Computed values

| formula | symmetry | system | theory | net spin magnetisation per cell [μ_B] | largest single-site spin moment (m_max) [μ_B] |
|---|---|---|---|---|---|
| trigonal MgZn₇O₈ | P3m1, trigonal | P at the O position (site 7 of 8), substitution level 1/24 | PW91 | 1 | 0.467 |